hexagonal BaZnAl in P-6m2 by LDA => ρ 4.62 g cm⁻³, density of states at the Fermi level 0.92 per eV per atom
hexagonal Al4SiC4 by r²SCAN => ρ 3.03 g cm⁻³, energy relative to the most stable decomposition products 51 meV/atom, cohesive energy Ec 5.69 eV/atom [observed: density 3.03 g/cm³ (hexagonal)]
monoclinic Na2Si3O7 (sodium trisilicate) in C2/c by r²SCAN => ρ 3.31 g cm⁻³, energy relative to the most stable decomposition products 62 meV/atom, cohesive energy Ec 5.74 eV/atom
orthorhombic GdRhSb in Pnma by r²SCAN => ρ 9.79 g cm⁻³, energy relative to the most stable decomposition products -109 meV/atom, cohesive energy Ec 5.07 eV/atom, density of states at the Fermi level 0.53 per eV per atom
monoclinic NaBO2 (sodium metaborate) in P2_1 by r2SCAN+rVV10 => ρ 2.71 g cm⁻³, energy relative to the most stable decomposition products 39 meV/atom, cohesive energy Ec 5.71 eV/atom [observed: NaBO2 (hexagonal, R-3c): density 2.464 g/cm³]
Li4Rh8Sn3 in Pm-3m by r²SCAN => ρ 9.06 g cm⁻³, energy relative to the most stable decomposition products 222 meV/atom, cohesive energy Ec 4.25 eV/atom, density of states at the Fermi level 0.54 per eV per atom
monoclinic Mg2VO3 in Cm by r²SCAN => ρ 4.29 g cm⁻³, energy relative to the most stable decomposition products 20 meV/atom, cohesive energy Ec 5.48 eV/atom
tetragonal Rh2CoSn in I4/mmm by r²SCAN => ρ 10.83 g cm⁻³, cohesive energy Ec 4.98 eV/atom, density of states at the Fermi level 0.347 per eV per atom